Rb7O2Cl3 (I4/mmm); r2SCAN+rVV10; Rb 4p electron count per atom (filled states): 6.0; DOS-weighted average of E − E_VBM over occupied Rb 4p states: -11.87 eV; O 2p electron count per atom (filled states): 5.4; DOS-weighted average of E − E_VBM over occupied O 2p states: -0.64 eV; Cl 3p electron count per atom (filled states): 5.8; DOS-weighted average of E − E_VBM over occupied Cl 3p states: -4.46 eV
Ir2NiSe5 (Cmcm); r2SCAN+rVV10; Ni 3d electron count per atom (filled states): 8.6; occupied Ni 3d band center relative to the Fermi level: -2.74 eV; Ir 5d electron count per atom (filled states): 7.6; occupied Ir 5d band center relative to the Fermi level: -3.28 eV; Se 4p electron count per atom (filled states): 4.3; occupied Se 4p band center relative to the Fermi level: -3.88 eV
C32H22Cl2N2O4Pd (P-1); r2SCAN+rVV10; N 2p electron count per atom (filled states): 3.5; DOS-weighted average of E − E_VBM over occupied N 2p states: -5.57 eV; H 1s electron count per atom (filled states): 0.7; DOS-weighted average of E − E_VBM over occupied H 1s states: -6.03 eV; Pd 4d electron count per atom (filled states): 8.7; DOS-weighted average of E − E_VBM over occupied Pd 4d states: -1.60 eV
Co13Ga9 (C2/m); r2SCAN; Co 3d electron count per atom (filled states): 7.9; occupied Co 3d band center relative to the Fermi level: -2.24 eV; Ga 4s electron count per atom (filled states): 1.2; occupied Ga 4s band center relative to the Fermi level: -7.33 eV; Ga 4p electron count per atom (filled states): 2.4; occupied Ga 4p band center relative to the Fermi level: -4.09 eV
Cu2Ge(PO4)2(OH)2·4H2O (P21/c); r2SCAN+U; H 1s electron count per atom (filled states): 0.3; DOS-weighted average of E − E_VBM over occupied H 1s states: -6.75 eV; P 3p electron count per atom (filled states): 1.1; DOS-weighted average of E − E_VBM over occupied P 3p states: -5.21 eV; O 2p electron count per atom (filled states): 5.0; DOS-weighted average of E − E_VBM over occupied O 2p states: -3.33 eV
C6H12O14P2Zn (P-1); r2SCAN+rVV10; P 3p electron count per atom (filled states): 1.1; DOS-weighted average of E − E_VBM over occupied P 3p states: -5.77 eV; O 2p electron count per atom (filled states): 4.9; DOS-weighted average of E − E_VBM over occupied O 2p states: -3.83 eV
C2H3CuN4 (P21/c); r2SCAN+rVV10; Cu 3d electron count per atom (filled states): 9.7; DOS-weighted average of E − E_VBM over occupied Cu 3d states: -1.01 eV; C 2p electron count per atom (filled states): 2.0; DOS-weighted average of E − E_VBM over occupied C 2p states: -6.64 eV; N 2p electron count per atom (filled states): 3.6; DOS-weighted average of E − E_VBM over occupied N 2p states: -5.99 eV
CaZn11Ge (C2/m); r2SCAN; Zn 3d electron count per atom (filled states): 10; occupied Zn 3d band center relative to the Fermi level: -7.90 eV; Ge 4s electron count per atom (filled states): 1.8; occupied Ge 4s band center relative to the Fermi level: -9.03 eV; Ge 4p electron count per atom (filled states): 4.0; occupied Ge 4p band center relative to the Fermi level: -4.02 eV
Ca2Pt2ZnIn3 (Cm); r2SCAN; Pt 5d electron count per atom (filled states): 9.2; occupied Pt 5d band center relative to the Fermi level: -3.30 eV; Zn 3d electron count per atom (filled states): 10; occupied Zn 3d band center relative to the Fermi level: -7.19 eV; In 5s electron count per atom (filled states): 1.3; occupied In 5s band center relative to the Fermi level: -5.77 eV
ZnMg2 (Pnma); r2SCAN; Zn 3d electron count per atom (filled states): 10; occupied Zn 3d band center relative to the Fermi level: -7.63 eV
In16Co3Y4 (P4/mmm); r2SCAN; In 5p electron count per atom (filled states): 2.1; occupied In 5p band center relative to the Fermi level: -3.30 eV
BaGeSiS4 (P21/m); r2SCAN+rVV10; S 3p electron count per atom (filled states): 4.8; DOS-weighted average of E − E_VBM over occupied S 3p states: -2.28 eV
ZrCaCsF7 (Cmcm); r2SCAN; Cs 5p electron count per atom (filled states): 6.0; DOS-weighted average of E − E_VBM over occupied Cs 5p states: -4.13 eV; Zr 4d electron count per atom (filled states): 1.5; DOS-weighted average of E − E_VBM over occupied Zr 4d states: -2.74 eV; F 2p electron count per atom (filled states): 5.7; DOS-weighted average of E − E_VBM over occupied F 2p states: -1.61 eV
Bi2IrO6 (Pc); r2SCAN; Bi 6s electron count per atom (filled states): 1.7; occupied Bi 6s band center relative to the Fermi level: -8.58 eV; Bi 6p electron count per atom (filled states): 1.3; occupied Bi 6p band center relative to the Fermi level: -4.02 eV; Ir 5d electron count per atom (filled states): 6.1; occupied Ir 5d band center relative to the Fermi level: -5.04 eV
La2GeO7C (P-1); r2SCAN; Ge 4p electron count per atom (filled states): 1.0; DOS-weighted average of E − E_VBM over occupied Ge 4p states: -3.81 eV; C 2p electron count per atom (filled states): 1.4; DOS-weighted average of E − E_VBM over occupied C 2p states: -5.90 eV; O 2p electron count per atom (filled states): 4.8; DOS-weighted average of E − E_VBM over occupied O 2p states: -2.45 eV
Ga3Rh4Ni (R-3m); r2SCAN; Ga 4p electron count per atom (filled states): 2.1; occupied Ga 4p band center relative to the Fermi level: -4.36 eV